Task: estimate the r2SCAN result for Cu5Ga in P-62m.
Answer: shear modulus G 50.4 GPa, E-modulus 136 GPa, Poisson's ratio ν 0.35, density 9.03 g cm⁻³, bulk modulus 155 GPa and universal anisotropy index A^U 0.44

Task: estimate the r2SCAN result for Al2GaY2 in C2/m.
Answer: Ga–Al nearest-neighbor distance 2.59 Å and Y–Al nearest-neighbor distance 3.06 Å

Q: What does HSE06 give for LaOSb in C2/m?
A: The calculated energy band gap is 0.00 eV.

Q: What does r2SCAN shifted to the HSE06 gap give for Li7OsO6 in P1?
A: The zero-frequency electronic refractive index is 1.94, the electronic contribution to the dielectric constant is 3.77, the n at 589 nm is 2.02, the optical birefringence (λ → ∞) is 0.051, the Δn(589 nm) is 0.077 and the Abbe value is 13.

Task: estimate the r2SCAN result for Pt4Ru2W in C2/m.
Answer: interband imaginary permittivity ε″ at 3 eV 21 and interband imaginary permittivity ε″ at 5 eV 7.2

Task: estimate the r2SCAN result for Mg3Pd4 in R-3.
Answer: electric field gradient V_zz at Mg -0.26 ×10²¹ V/m², asymmetry parameter η of the Mg EFG tensor 0.13, magnitude of the Mg quadrupole coupling constant 1.27 MHz and highest nuclear quadrupole resonance frequency of magnesium 0.380 MHz

Task: estimate the r2SCAN result for Ni2Sc2Zn in P4/mbm.
Answer: occupation n_3d per Sc atom 2.0, Sc 3d-band center vs. E_F (occupied states) -2.16 eV, occupation n_3d per Ni atom 8.9, Ni 3d-band center vs. E_F (occupied states) -2.11 eV, occupation n_3d per Zn atom 10 and Zn 3d-band center vs. E_F (occupied states) -7.22 eV

Task: estimate the r2SCAN result for ClO4SSc in P4/nmm.
Answer: conduction-band effective mass parallel to the ab plane 5.2 mₑ and c-axis electron effective mass 0.93 mₑ

Q: What does r2SCAN give for Al2MgY2 in Cmmm?
A: The elastic stiffness C11 is 123 GPa, the elastic stiffness C12 is 36.7 GPa, the elastic stiffness C13 is 44.2 GPa, the elastic stiffness C22 is 101 GPa, the elastic stiffness C23 is 36.2 GPa and the elastic stiffness C33 is 74.8 GPa.

Task: estimate the r2SCAN+rVV10 result for Cs3KAu2Bi2 in Pm.
Answer: energy above the convex hull 9 meV per atom, cohesive energy (E_coh) 2.52 eV atom⁻¹, density 6.38 g cm⁻³ and formation energy with SOC -0.497 eV atom⁻¹

Task: estimate the r2SCAN+rVV10 result for BeBr4Cs2 in P2_1/m.
Answer: ΔH_f -1.74 eV atom⁻¹

Q: What does r2SCAN+U give for EuCrO3 in Pnma?
A: The ΔH_f is -2.88 eV atom⁻¹.

Q: What does r2SCAN+rVV10 give for Cl6InNaNp in P-31c?
A: The energy above the convex hull is 118 meV per atom, the cohesive energy (E_coh) is 3.77 eV atom⁻¹, the density is 3.54 g cm⁻³ and the formation energy with SOC is -1.920 eV atom⁻¹.

Task: estimate the r2SCAN result for Cm2H4Se in R-3m.
Answer: CBM effective mass 1.80 mₑ

Q: What does r2SCAN shifted to the HSE06 gap give for Co3K2Se4 in Fmmm?
A: The zero-frequency electronic refractive index is 2.66, the electronic contribution to the dielectric constant is 7.07, the n at 589 nm is 3.18, the optical birefringence (λ → ∞) is 0.274, the Δn(589 nm) is 0.510 and the optical absorption edge at 1 μm⁻¹ (direct transitions only) is 2.28 eV.

Task: estimate the r2SCAN result for Mo5B2P in I4/mcm.
Answer: bulk modulus B 291 GPa